Simulation summary

At the DFT-PBEsol level, Hf4PbGeAs6 in I-42m, tetragonal shows a wavenumber of the lowest-lying optical phonon at the Brillouin zone centre (negative if imaginary) of 56.90 cm^-1.

According to DFT (r2SCAN), Mg6SnPbNF in F-43m, cubic has a wavenumber of the lowest-lying optical phonon at the Brillouin zone centre (negative if imaginary) of -29.19 cm^-1.

At the SevenNet-0 (machine-learned potential) level, CdZn3S3Se in R3m, rhombohedral shows a wavenumber of the lowest-lying optical phonon at the Brillouin zone centre (negative if imaginary) of 42.29 cm^-1.

At the DFT (r2SCAN) level, 15R-SiC in R3m (+1.6% uniaxial strain along [11-20], other dimensions held) shows a wavenumber of the lowest-lying optical phonon at the Brillouin zone centre (negative if imaginary) of 169.3 cm^-1.

At the rVV10 level, SnPtS2TeSe in C2/m, monoclinic (+2.4% uniaxial strain along [010], other dimensions held) shows a wavenumber of the lowest-lying optical phonon at the Brillouin zone centre (negative if imaginary) of 60.47 cm^-1.

At the DFT-PBEsol level, KTO (KTaO3) in Pm-3m, cubic (-1% uniaxial strain along [111]) shows a wavenumber of the lowest-lying optical phonon at the Brillouin zone centre (negative if imaginary) of 66.60 cm^-1.

According to r²SCAN+D3(BJ), hydrogen bromide phase III (at 0.5 GPa) has a wavenumber of the lowest-lying optical phonon at the Brillouin zone centre (negative if imaginary) of 51.14 cm^-1.

According to DFT (r2SCAN), MoPt2-type WPt2 (-2.25% uniaxial strain along [100], other dimensions held) has a wavenumber of the lowest-lying optical phonon at the Brillouin zone centre (negative if imaginary) of 114.1 cm^-1.